Computed values

## polar orthorhombic (Pca21) ZrO2 with Pr on 12.5% of the cation sites and compensating vacancies on 3.12% of the O sites, no applied stress, one SQS realization with cell contents Zr28Pr4O62
HSE06 hybrid DFT results
remark: the polar phase is strongly distorted
one third of the trace of the static dielectric tensor at fixed strain: 29.5
εa at fixed strain (static, long axis): 22.8
static relative permittivity εr along the b axis at constant strain: 30.4
low-frequency dielectric constant along [001], the polar axis, at constant strain: 35.2

## tetragonal P42/nmc HfO2 with Gd substituting 12.5% of the cation sites and charge-compensating vacancies on 3.12% of the O sites, in-plane lattice fixed to the polar phase's (111) plane at 0% biaxial strain, most stable orientation of this phase, one Hf28Gd4O62 special quasirandom structure
r2SCAN meta-GGA results
remark: the same calculation in r2SCAN+rVV10 missed its lab check; the tetragonal cell is distorted, and is tetragonal only on average
one third of the trace of the static dielectric tensor at fixed strain: 35.7
clamped out-of-plane static dielectric constant, with the fourfold axis tilted about 55° from the normal: 31.8
smallest principal static relative permittivity, strain-clamped: 28.3
median principal value of the static relative permittivity tensor, constant strain: 31.7
largest principal static relative permittivity ε^S: 47.1